* CaCuO2 [P4/mmm], Ag substituting for Ca, 1 in 8: SOGGA substitutional energy 6.62 eV